First-principles data

Calculations on CrB-type VB (ε_[010] = -2.4%, uniaxial) with WC (remark: without LO-TO splitting) yield a highest-frequency Γ mode without LO–TO splitting of 798 cm^-1.